Simulation summary

At the PBEsol level, CsKSe (P42/mmc) shows a hole mass (harmonic mean over directions) of 1.722 m_e, a shear modulus (Hill average) of 5.05 GPa, a Young's modulus (Hill average) of 13.66 GPa, an elastic constant C11 of 23.18 GPa and an elastic constant C12 of 13.41 GPa. According to r2SCAN, LiAuPbTe₂ (P2/c, no. 13) has a hole mass (harmonic mean over directions) of 0.420 m_e and a highest zone-centre vibration of the computed cell of 223.3 cm⁻¹. At the r2SCAN+D4 level, Ca₂AsF (Pmmn, no. 59) shows a hole mass (harmonic mean over directions) of 0.363 m_e and a highest zone-centre vibration of the computed cell of 333.1 cm⁻¹. At the LDA level, TlPbI₃ (I4/mcm, no. 140) shows a hole mass (harmonic mean over directions) of 0.225 m_e. At the LDA level, Sr₂AsCl (R3̄m, no. 166) shows a hole mass (harmonic mean over directions) of 0.513 m_e. At the PBEsol level, Ca2InIO6 (R3) (remark: doubtful) shows a hole mass (harmonic mean over directions) of 1.974 m_e. At the SOGGA11 level, CsRbNa₂S₂ (P4mm, no. 99) (remark: doubtful) shows a hole mass (harmonic mean over directions) of 1.904 m_e. At the AK13 level, Cd3Zn4Te7 (R3m) shows a hole mass (harmonic mean over directions) of 0.403 m_e. At the rVV10 level, MgZnHgCl₆ (Cm, no. 8) (remark: doubtful) shows a hole mass (harmonic mean over directions) of 1.139 m_e. At the SCAN+rVV10 level, CaLaNO (R3m, no. 160) (remark: doubtful) shows a hole mass (harmonic mean over directions) of 7.052 m_e. According to LDA, Ba2AuO2Cl (R-3m) (remark: doubtful) has a hole mass (harmonic mean over directions) of 4.022 m_e. According to PBEsol, In₃GaAl₂As₆ (Pmm2, no. 25) has a hole mass (harmonic mean over directions) of 0.070 m_e, a shear modulus (Hill average) of 32.49 GPa, a Young's modulus (Hill average) of 83.19 GPa, a Poisson's ratio (Hill average) of 0.280 and a Vickers hardness (empirical estimate) of 4.906 GPa. According to PBEsol, Pb₂Hg₃Te₅ (I4̄m2, no. 119) (remark: doubtful: the gap is so narrow that the bands may be inverted) has a hole mass (harmonic mean over directions) of 0.371 m_e. At the r2SCAN level, Ca₂MgTe₃ (P3̄m1, no. 164) shows a hole mass (harmonic mean over directions) of 0.373 m_e, a shear modulus (Hill average) of 26.35 GPa, a Young's modulus (Hill average) of 65.70 GPa, an elastic constant C11 of 75.49 GPa and an elastic constant C12 of 25.98 GPa. According to PBEsol, Rb₂CdGeS₄ (I4̄, no. 82) has a hole mass (harmonic mean over directions) of 1.010 m_e, a shear modulus (Hill average) of 7.63 GPa, a Young's modulus (Hill average) of 20.94 GPa, an elastic constant C11 of 61.78 GPa and an elastic constant C12 of 23.88 GPa. According to r2SCAN, GaAlBSb₃ (Imm2, no. 44) (remark: doubtful: the gap is so narrow that the bands may be inverted) has a hole mass (harmonic mean over directions) of 0.111 m_e. At the PBEsol level, RbKLiAs (P2₁/m, no. 11) (remark: doubtful) shows a hole mass (harmonic mean over directions) of 3.406 m_e. At the BEEF-vdW level, AgAlSnS₄ (I4̄, no. 82) shows a hole mass (harmonic mean over directions) of 1.913 m_e. According to TM, LuAlB₂O₆ (R3̄, no. 148) (remark: doubtful) has a hole mass (harmonic mean over directions) of 1.290 m_e. According to LDA, As4Se4IBr3 (Cm) has a hole mass (harmonic mean over directions) of 1.158 m_e. At the PBEsol level, BaBi₂O₄ (Cmcm, no. 63) shows a hole mass (harmonic mean over directions) of 1.334 m_e, a shear modulus (Hill average) of 37.20 GPa, a Young's modulus (Hill average) of 100.1 GPa, a Poisson's ratio (Hill average) of 0.346 and a longitudinal speed of sound in a polycrystal of 4.283 km/s. According to PBEsol, SrPdO3 (P63mc) has a hole mass (harmonic mean over directions) of 2.344 m_e, a shear modulus (Hill average) of 18.79 GPa, a Young's modulus (Hill average) of 51.72 GPa, an elastic constant C11 of 114.8 GPa and an elastic constant C12 of 36.14 GPa. According to MS1, Ba₃BeN₂O (P4/mmm, no. 123) (remark: doubtful) has a hole mass (harmonic mean over directions) of 0.908 m_e. According to LDA, KAlS₃ (Cmc2₁, no. 36) has a hole mass (harmonic mean over directions) of 0.259 m_e. According to GLLB-SC, Y₂H₂TeSe₃ (Pm, no. 6) has a hole mass (harmonic mean over directions) of 0.493 m_e. At the AK13 level, Mg₂Zn₃Se₄Te (Imm2, no. 44) (remark: doubtful) shows a hole mass (harmonic mean over directions) of 0.857 m_e. According to r2SCAN, ordered In₁.₅Al₀.₅O₃ (R3, no. 146) (remark: doubtful) has a hole mass (harmonic mean over directions) of 2.751 m_e. According to r2SCAN+D3(BJ)-ATM, ordered Cs₀.₂Rb₀.₈Cl (Immm, no. 71) (remark: doubtful) has a hole mass (harmonic mean over directions) of 1.612 m_e. At the LDA level, HgGa4P4S (R3m) shows a hole mass (harmonic mean over directions) of 0.193 m_e. At the PBEsol level, Rb₂K₂BeAsP (R3m, no. 160) shows a hole mass (harmonic mean over directions) of 1.674 m_e, a shear modulus (Hill average) of 6.79 GPa, a Young's modulus (Hill average) of 17.98 GPa, a highest zone-centre vibration of the computed cell of 821.8 cm⁻¹, an energy of mixing from Rb2K2BeAs2 and Rb2K2BeP2 in the R-3m structure of 0.464 meV/atom and a Poisson's ratio (Hill average) of 0.325. At the LDA level, CsRbPb2STe2 (Cm) shows a hole mass (harmonic mean over directions) of 1.075 m_e. According to r2SCAN, In₂Ga₂AsSbP₂ (Pm, no. 6) has a hole mass (harmonic mean over directions) of 0.126 m_e, a highest zone-centre vibration of the computed cell of 354.1 cm⁻¹ and an energy of mixing from In2Ga2AsSb3 and In2Ga2AsP3 in the Pm structure of 10.08 meV/atom.